crystal	space group	case	theory	computed energy band gap [eV]
hexagonal ordered Sn0.5Si0.5C	P6_3mc, no. 186	biaxially strained by -2.4% in the (0001) plane	HSE06@PBE	1.7